GaN (P63mc) with Te on 6.25% of the N sites (2.7×10²¹ cm⁻³), periodic array of neutral dopants, at the undoped r2SCAN lattice, no spin-orbit coupling
functional: HSE06 on r2SCAN geometries
remark: not checked against measurements; its carriers are neither clearly free nor bound; the valence band edge is ill-defined
calculated mean energy of the Te p level in the gap (above the valence band edge): 0.87 eV
calculated bottom of the Te p level in the gap (above the valence band edge): 0.86 eV
calculated top of the Te p level in the gap (above the valence band edge): 0.89 eV
filling of the Te p level in the gap: 100 %
share on Te of the Te p level in the gap: 42 %